Calculated properties

Formula; Symmetry; Case; Theory; Remark; Result
an isolated pair of neutral Tc and Pt atoms; -; lowest electronic state found, relative to the separate atoms; scalar-relativistic LDA; "not checked against measurements; lacks spin-orbit coupling, which matters here"; "energy relative to the separated atoms at R = 1.1 Å 146.5 eV; energy relative to the separated atoms at R = 1.2 Å 87.92 eV; energy relative to the separated atoms at R = 1.3 Å 51.69 eV; energy relative to the separated atoms at R = 1.4 Å 29.34 eV; energy relative to the separated atoms at R = 1.5 Å 15.61 eV; energy relative to the separated atoms at R = 1.6 Å 7.244 eV"
gas-phase reaction Ru(chd)(CO)2 + SiF(OH)(OSiH3)2 → RuH(OSiF(OSiH3)2)(chd)(CO)2; -; "second reactant: a molecular model of a silanol beside a fluoride; surface modeled: silica; chd: 1,3-cyclohexadiene"; transition-state theory with Eckart tunneling on ωB97M-V//ωB97X-D3(BJ); "not checked against measurements; part of the path wasn't followed, so the barrier may be higher"; "decadic logarithm of the reaction rate constant in cm³ per molecule per second at 100 °C in the high-pressure limit -25.5; decadic logarithm of the reaction rate constant in cm³ per molecule per second at 200 °C in the high-pressure limit -23.9; decadic logarithm of the reaction rate constant in cm³ per molecule per second at 300 °C in the high-pressure limit -22.8; decadic logarithm of the reaction rate constant in cm³ per molecule per second at 400 °C in the high-pressure limit -22.0"
a-In-Ga-O (cation ratio In:Ga = 3:1); -; O atom (neighbours Ga at 1.89 Å (which has 4 O), In at 2.29 Å (5 O), In at 2.34 Å (5 O), In at 2.36 Å (6 O)), defect-free, melt-quenched sample 2; LAK ΔSCF on r²SCAN geometries; "not checked against measurements; a learned potential made the glass"; EB(O 1s) − ⟨EB(O 1s, defect-free film)⟩ 0.05 eV
c-BN; -; Mn_B defect, lowest formation energy configuration for each q; r2SCAN; "the spin is unsure; not checked against measurements"; "relaxation volume ΔV_rel of the +1 charge state, Fermi energy at the valence band edge 8.5 Å^3; relaxation volume in charge state +1 with the Fermi level at the conduction band minimum 9.0 Å^3; lowest (most negative or least positive) strain derivative of the formation energy among defect orientations, (001) biaxial tension, charge state +1, Fermi level at the valence band maximum -342 meV/%; largest (most positive) strain derivative of the formation energy among defect orientations, (001) biaxial tension, charge state +1, Fermi level at the valence band maximum -294 meV/%; rate of change of the formation energy with uniaxial-stress tensile strain along [110], q = +1, Fermi energy at the valence band edge, lowest value over orientations -172 meV/%; max. dE_f/dε over orientations (uniaxial stress ∥ [110], tensile ε > 0, q = +1, EF = E_VBM) -148 meV/%"
Al; Fm-3m; Ru_Al at the ISF on the (111) plane, relative to the bulk site; r²SCAN (VASP); "not checked against measurements; the reference site may not be converged"; "segregation energy in a hexagonally stacked layer 1.2 Å from the fault centre 0.079 eV; site energy at 3.5 Å from the fault center (cubic stacking) 0.126 eV; site energy at 5.8 Å from the fault center (cubic stacking) -0.077 eV; site energy at 10.4 Å from the fault center (cubic stacking) -0.045 eV"
amorphous InGaZnO4 with 6.9 OH groups/nm²; -; B atom (bonded to 3 Cl, and to O of the surface) of intact adsorbed BCl3, surface coverage 0.86 nm⁻²; PBEsol ΔSCF on r²SCAN+rVV10 geometries; "its lab check passed, but had no case like this; one small patch, and a learned potential made the glass; the surface is metastable, as it has a lower form; a bond of the surface opens"; B 1s binding energy (referenced to the vacuum level of the adsorbate-free surface, calibrated to one measured line) 197.45 eV
bixbyite In2O3; Ia-3; Si on In's site next to interstitial O, charge +1, on the In site with 6 O at 2.13 to 2.23 Å, atom: O with 1 O at 1.48 Å and 1 Si at 1.73 Å, part of the defect; HSE06 ΔSCF on r²SCAN geometries; such values missed their lab check; change in oxygen 1s binding energy from its perfect-crystal value 2.96 eV
intermediate complex in the gas-phase oxidative addition reaction of RhCl(PF3) with SiH2Cl2 yielding Rh(SiH2Cl)Cl2(PF3); -; triplet, with both the old and the new bonds, off the path; ωB97X-D3(BJ); -; "ΔS(298 K, 1 bar) relative to separated reactants -154.9 J/(mol K); Rh–H distance for the extra bond between the two reactants 1.81 Å; Mayer bond index of the additional Rh–H bond joining the two reactants 0.30; sum of Hirshfeld charges on the atoms of the first reactant -0.09 e; spin density summed over the first reactant's atoms 1.80"
C interstitial impurity inside a free-standing trigonal-prismatic (2H) WSe2 monolayer; -; -; r²SCAN+rVV10; "the same atoms are lower as another defect; such values missed their lab check"; "transition level ε(+1/0) measured from the VBM -0.18 eV; transition level ε(+1/0) measured down from the CBM 1.88 eV; ε(+1/0) vs. vacuum -5.53 eV"
gas-phase reaction Mo(NtBu)2Me2 → Mo(NtBu)2Me + Me; -; -; a collision-limit estimate on ωB97M(2)//PBE0-D3(BJ); not checked against measurements; "upper bound on log10(k∞/s⁻¹) at 200 °C -13.9; upper bound on log10(k∞/s⁻¹) at 300 °C -8.3; upper bound on log10(k∞/s⁻¹) at 400 °C -4.3"
gaseous Co(SiH3)⁺; -; quartet, cation of: (silyl)cobalt; ωB97M-V//ωB97X-D3(BJ); the doublet is spin-contaminated, so the true gap may differ much; ΔEel(quartet → doublet) 0.26 eV
H2 adsorbed on Ru(0001) precovered with 1.3 dmbd per nm²; -; 1.59 nm² cell, dmbd: 2,3-dimethylbutadiene; rev-vdW-DF2; -; "Bader charge on the adsorbate (net) -0.09 e; work function shift upon adsorption -0.07 eV; highest unscaled harmonic adsorbate frequency ω_max 2107 cm-1"
α-cristobalite SiO2(101) terminated by 4.9 non-geminal single silanol groups per nm²; -; reaction O-H* + SiMe3Cl + H2O → O-SiMe3* + HCl + H2O (first ligand exchange), in-plane supercell area 1.63 nm²; transition-state theory on ωB97M-V//r²SCAN+rVV10; r2SCAN+rVV10 missed its lab check on barriers; "log10 of the rate constant in s⁻¹ from the adsorbed state at 100 °C -5.3; log10 of the rate constant in s⁻¹ from the adsorbed state at 200 °C -1.8; log10 of the rate constant in s⁻¹ from the adsorbed state at 300 °C 0.4; log10 of the rate constant in s⁻¹ from the adsorbed state at 400 °C 1.9"
orthorhombic (oIII, Pca2_1) HfO2 with 3.12% of its oxygen sites left vacant without charge compensation; -; variable-cell relaxation to zero stress, Hf32O62 supercell; r²SCAN+rVV10; not checked against measurements; "VRH bulk modulus 220 GPa; GH 118 GPa"
gas-phase dissociative ionization e⁻ + SiH2Me2 → SiHMe2⁺ + H + 2 e⁻; -; -; r²SCAN-D4//ωB97X-D3(BJ); not checked against measurements; thermochemical threshold at 0 K 10.61 eV
ZnCl2 (bulk); Pna21; etch reaction ZnCl2(s) + 2 NMe3(g) → ZnCl2(NMe3)2(g); r²SCAN+rVV10; -; overall reaction energy per removed atom -0.62 eV